DFT results

| Formula | Symmetry | System | Method | Dilute heat of solution of Pd [eV] | Enthalpy of solution of Pd at saturation [eV] | Change in supercell volume due to one Pd atom [Å3] |
|---|---|---|---|---|---|---|
| CoNiSi$_4$ | #166 | dilute Pd solute | r2SCAN | -0.43 | 0.60 | 7.8 |
| C$_2$SiV$_4$ | #63 | dilute Pd solute | r2SCAN | 0.00 | 0.48 | 4.3 |
| Rh$_9$Ti$_2$W | #160 | dilute Pd solute | r2SCAN | -0.12 | 0.20 | 1.0 |
| Co$_{25}$Ni$_4$ | #217 | dilute Pd solute | r2SCAN | -0.35 | -0.31 | 3.7 |
| FeIr$_2$ | #71 | dilute Pd solute | r2SCAN | 0.06 | 0.16 | 2.8 |
| CHf$_3$N$_2$ | #71 | dilute Pd solute | r2SCAN | 2.03 | 2.51 | 3.5 |
| Co$_8$Ga | #139 | dilute Pd solute | r2SCAN | 0.21 | 1.14 | 1.9 |
| BHf$_3$N$_2$ | #71 | dilute Pd solute | r2SCAN | 1.89 | 3.10 | 11.0 |
| RhRu$_6$Ta$_5$ | #71 | dilute Pd solute | r2SCAN | -0.45 | 0.01 | 1.0 |
| Mo$_4$N$_3$ | #44 | dilute Pd solute | r2SCAN | 1.54 | 1.71 | 1.4 |